First-principles data

| compound | space group | case | functional | remark | result | experiment |
|---|---|---|---|---|---|---|
| BiSbGa2Te6 | Pm | - | r²SCAN | doubtful: it includes the strain energy of another functional's geometry | E_f -0.24 eV/atom | - |
| SiGe5N8 | Pm | neutral vacancy on the N sublattice (V_N) (site 3 of 8), periodic cell with 28 atoms | r²SCAN | - | avg. 1NN radial relaxation around the defect (+ outward, − inward) -0.113 Å; max. displacement of host atoms 0.159 Å | - |
| MoNi | P4/mmm | (101) surface, 10.7 Å film | PBEsol | - | electronic DOS in a window of about ±0.2 eV centered on the Fermi energy 1.000 states/eV per atom | - |
| BaSrBiCl | P4/mmm | (110) surface, 6.6 Å film | HSE06 | - | calculated lowest direct bandgap 1.256 eV | - |
| Ir2P | Fm-3m | (111) surface, 12.9 Å film | PBE | - | electronic DOS in a window of about ±0.2 eV centered on the Fermi energy 0.406 states/eV per atom | - |
| CeAg2As2 | P-3m1 | (11-20) face, film thickness 8.7 Å | PET-OMat-S (machine-learned potential) | - | specific surface energy 0.77 J/m² | - |
| scandium orthotantalate | P-1 | (010) face, film thickness 10.2 Å | r²SCAN | - | electron affinity χ 0.84 eV | - |
| Ta6CN5 | Amm2 | (010) face, film thickness 13.7 Å | PBE | - | work function Φ 4.57 eV | - |
| PdAu3 | C2/m | - | PBE | - | shortest interatomic distance d_min 2.859 Å | - |
| SnZrSe3S | - | 2D sheet | PBE | - | electronic DOS in a window of about ±0.4 eV centered on the Fermi energy 0.170 states/eV per atom | - |
| In5As2Sb3 | I-4m2 | (100) face, film thickness 6.9 Å | PBE | - | electron affinity χ 4.33 eV | - |
| face-centered cubic cobalt metal | - | (110) face, film thickness 16.2 Å | PBE | - | work function Φ 4.41 eV | Co (fcc, Fm-3m): work function 5 eV |
| NbWO4 | Cmmm | (010) face, film thickness 14.1 Å | PBEsol | - | average nearest-neighbor distance 1.956 Å; slab thickness d between the centres of the outermost atoms 13.70 Å; shortest interatomic distance d_min 1.851 Å | - |
| Zr2TiSiO8 | C2/m | - | HSE06 | - | calculated energy band gap 3.01 eV | - |
| scandium trichloride | R-3 | 2D sheet, 2L | r²SCAN+D3(BJ) | - | ionisation energy 8.53 eV | - |
| GaRu2P | P21 | (100) face, film thickness 14.1 Å | PBE | - | work function Φ 4.57 eV | - |
| Ta2Ga3 | P4/m | (100) surface, 9.5 Å film | PBEsol | - | work function Φ 4.01 eV | - |
| zinc blende gallium monoarsenide | F-43m | (110) face, film thickness 4.1 Å | rSCAN | - | calculated energy band gap 1.79 eV | bulk GaAs (F-43m): band gap 1.4 eV (300 K) |
| Sn2PbBaF8 | C2/m | 2D sheet, 1-layer slab | GLLB-SC | - | calculated lowest direct bandgap 7.397 eV | - |
| Pb4Pd | Ccce | (110) face, film thickness 5.9 Å | PBEsol | - | specific surface energy 0.36 J/m² | - |
| GaSc2N3 | P-3m1 | In-for-Sc substitution (In_Sc), 1 in every 8 substituted | rev-vdW-DF2 | doubtful: the cell isn't fully relaxed | energy of substitution 5.02 eV | - |
| InGa2Al3N6 | P3m1 | Ge substituting for Ga (site 1 of 2), 1 in 6 | LDA | doubtful: it includes the strain energy of another functional's geometry | energy of substitution 1.73 eV | - |
| P | - | O substituting for P in a sheet, under +0.8% of biaxial strain in its plane, 1 in 32 | PBE | - | lattice parameter a 3.326 Å; b-axis lattice constant 4.660 Å; separation of the outermost nuclei along the surface normal 2.549 Å; mean distance between the dopant and its 3 nearest neighbours 2.167 Å; relative change in area per atom 0.000 % | - |
| Sn4Au | - | film with its surfaces parallel to the (001) planes, approximately 10 Å thick, with Sb on the outermost Sn sites | optB88-vdW | - | work function Φ 4.47 eV | - |